First-principles data

[DFT-PBE] 2H-SiC, started as wurtzite: E − E(R3m) = 4.38 meV/atom